Crystal; Symmetry; Method; Result; experimental value
hexagonal Mn₃Co₃BP₂; P6̄2m; DFT (r2SCAN); "ρ_calc 7.15 g/cm³; decomposition energy (negative if stable) 48 meV/atom; E_coh 4.60 eV/atom; total DOS at the Fermi energy 0.40 per eV per atom"; -
hexagonal CeHg₂; P6/mmm; DFT (PBE); "ρ_calc 11.77 g/cm³; decomposition energy (negative if stable) -67 meV/atom; E_coh 1.96 eV/atom; total DOS at the Fermi energy 1.85 per eV per atom"; -
TiTa2Co2Si3; Cmcm; DFT (PBE); "ρ_calc 9.20 g/cm³; decomposition energy (negative if stable) 47 meV/atom; E_coh 6.35 eV/atom; total DOS at the Fermi energy 0.57 per eV per atom"; -
monoclinic Tl₂MnO₃; C2/c; r²SCAN+U; ρ_calc 8.55 g/cm³; -
triclinic LiSnBO₃; P1̄; DFT (r2SCAN); "ρ_calc 3.69 g/cm³; decomposition energy (negative if stable) 15 meV/atom; E_coh 5.42 eV/atom"; -
orthorhombic SbTeBr; Pnma; r²SCAN+rVV10; "ρ_calc 5.56 g/cm³; decomposition energy (negative if stable) 10 meV/atom; E_coh 2.64 eV/atom"; -
orthorhombic NaYbAu₂; Cmcm; DFT (PBE); "ρ_calc 10.48 g/cm³; decomposition energy (negative if stable) 38 meV/atom; E_coh 2.78 eV/atom; total DOS at the Fermi energy 0.67 per eV per atom"; -
tetragonal SrMoCl₄; P4/mmm; rev-vdW-DF2; ρ_calc 3.31 g/cm³; -
Na4HgAs2; R-3m; r²SCAN+rVV10; "ρ_calc 3.80 g/cm³; decomposition energy (negative if stable) -24 meV/atom; E_coh 2.12 eV/atom"; -
rhombohedral MoAl₅; R3̄c; DFT (PBE); "ρ_calc 4.12 g/cm³; decomposition energy (negative if stable) 7 meV/atom; E_coh 4.14 eV/atom; total DOS at the Fermi energy 0.24 per eV per atom"; MoAl5 (phase not stated): density = 3.981 g/cm³ (X-ray)
rhombohedral Au₃In₂Bi; R3̄m; DFT (r2SCAN); "ρ_calc 12.05 g/cm³; E_coh 3.07 eV/atom; total DOS at the Fermi energy 0.32 per eV per atom"; -
monoclinic Cs₂Cu₄ClF₁₁; C2; DFT (r2SCAN); "ρ_calc 4.52 g/cm³; E_coh 3.58 eV/atom"; -